1. amorphous In-Zn oxide (In:Zn = 1:3), O atom (neighbours Zn at 1.94 Å (which has 4 O), Zn at 2.01 Å (4 O), Zn at 2.03 Å (4 O), In at 2.06 Å (5 O)), defect-free, quenched sample 3, rearranged to a lower form, 1 eV broadening, energy scale calibrated to ZnO's measured peak: r²SCAN with half a core hole (remark: not checked against measurements; a learned potential made the glass) peak cross-section of the O K-edge absorption (1st of 4 peaks) 0.80 Mb, peak cross-section of the O K-edge absorption (2nd of 4 peaks) 0.89 Mb, peak cross-section of the O K-edge absorption (3rd of 4 peaks) 1.17 Mb, peak cross-section of the O K-edge absorption (4th of 4 peaks) 0.60 Mb
2. TiN(100) (clean surface), reaction RuCp2 → C10H9Ru* + H* (by C-H scission, with the H going to the surface's N; RuCp2 = bis(cyclopentadienyl)ruthenium) at a full inhibitor layer of 3-hexyne (bound by hexyne → C6H9* + ½ H2; 2.8 per nm²), less one molecule per cell,, lateral cell area: 1.78 nm²: rev-vdW-DF2//r²SCAN+rVV10 (remark: not checked against measurements) transition-state energy (relative to the separated reactants) 0.70 eV, activation barrier (from the adsorbed state) 1.47 eV, shift of the transition-state energy by the inhibitor (inhibited less uninhibited surface, each at its best site) 0.28 eV, reaction energy (from the separated reactants to the adsorbed products) 0.59 eV
3. the reaction RhF6* + Al* → RhF5* + AlF* on Rh(111): r²SCAN+rVV10//rev-vdW-DF2 (remark: this method puts whole depositions too far uphill; the energy of spin polarization is rev-vdW-DF2's; the slab's lower magnetic state isn't used) reaction energy (each species adsorbed separately) -3.71 eV
4. low-density amorphous structure of InGaZnO4 at 4.75 grams per cubic centimetre, O atom (bonded to 3 In at 2.07 to 2.14 Å), quenched, defect-free, sample ID 2: r²SCAN with semicore states (remark: such values missed their lab check; a learned potential made the glass; the sign means little, as η is near 1) quadrupole coupling C_Q of ¹⁷O -3.72 MHz
5. F on O's site in amorphous In2O3, at an O site originally bonded to In at 2.06 Å, In at 2.13 Å, In at 2.21 Å, In at 2.44 Å, Fermi level at the conduction band minimum, against ½F2 and ½O2: DD-PBE0 (remark: a learned potential made the glass; not checked against measurements; one site in one model; the ion has left its site, so it's more like an interstitial near a neutral vacancy; includes a lasting rearrangement of the glass) formation energy (charge -1) 1.16 eV
6. C6H6 adlayer on the Ru(0001) surface, simulation cell of 1.02 nm² in the surface plane: rev-vdW-DF2 work function (1.0 per nm²) 4.29 eV, mean Bader charge per adsorbate (1.0 per nm²) -0.34 e, work function (2.0 per nm²) 3.84 eV, mean Bader charge per adsorbate (2.0 per nm²) -0.49 e, work function (2.9 per nm²) 3.55 eV, mean Bader charge per adsorbate (2.9 per nm²) -0.56 e
7. gaseous In(vinyl)3, name: trivinylindium: ωB97X-D3(BJ) zero-point energy 3.411 eV
8. gas-phase reaction GeCl3(NiPr2) → GeCl3(NHiPr) + propene: transition-state theory on CCSD(T)//PBE0-D3(BJ) (remark: not checked against measurements) log10 of the high-pressure rate constant in s⁻¹ (200 °C) -17.3, log10 of the high-pressure rate constant in s⁻¹ (300 °C) -11.8, log10 of the high-pressure rate constant in s⁻¹ (400 °C) -8.0